MoO2Cl2 adsorbed on AlN(0001), with NH2 on three in four of the top Al atoms and NH3 on the rest, coverage 1.00 per nm², intact
functional: RPBE-D3//r²SCAN+rVV10
remark: not checked against measurements; the slab has an unscreened polarization field
adsorption energy (negative if bound): -0.56 eV

adsorbed Al(CH2CHCH2)I2 on Al/Co-terminated CoAl(110)
functional: RPBE//rev-vdW-DF2
remark: the same calculation in rev-vdW-DF2 missed its lab check; an adsorbate has partly split; close to its periodic image, so may depend on the cell's size; some starts fell apart, so it may be short-lived
adsorption energy (negative if bound): -1.49 eV
formation energy (against Al(s), CH4(g), HI(g) and H2(g)): 0.33 eV